DFT results

Ga₂GePd₈ (Immm) / r²SCAN+SOC (remark: doubtful: it includes the strain energy of another functional's geometry) / enthalpy of formation: -0.47 eV/atom
As₃Ga₂In₂Sb (Pmm2), substitutional Hg on the Ga site (next to 4 As), substituted fraction x = 1/8 / GAM / ΔE_sub: 1.27 eV
CuGa₃Ti₃ (C2/m), neutral Ga vacancy defect (next to 4 Ga and 7 Ti), periodic cell with 42 atoms / DFT-PBEsol / electronic DOS in a window of about ±0.4 eV centered on the Fermi energy: 0.792 states/eV per atom
Ba₂HfOS₃ (Immm), substitutional P on the S site (next to 1 Hf), substituted fraction x = 1/15 / r²SCAN+rVV10 (remark: doubtful: it includes the strain energy of another functional's geometry) / ΔE_sub: 3.25 eV
IrSnSe (P21/c), (110) surface, 8.6 Å film / DFT-r2SCAN / mean distance to the closest neighbouring atom: 2.481 angstrom / geometric slab thickness excluding atomic radii: 8.546 angstrom / smallest interatomic separation: 2.343 angstrom
(100) F₅KNaNbO surface (P4/nmm), 6.0-Å-thick slab / DFT-r2SCAN / electron affinity: 3.11 eV
Mg2CdO3 (Cc), (010) surface, 5.0 Å film / HISS / electron affinity: 2.72 eV
NbSe₄Zr (P2/m), ultrathin sheet, 1 ML / HSE06+D3(BJ) (remark: doubtful: it includes the strain energy of another functional's geometry) / enthalpy of formation: -0.99 eV/atom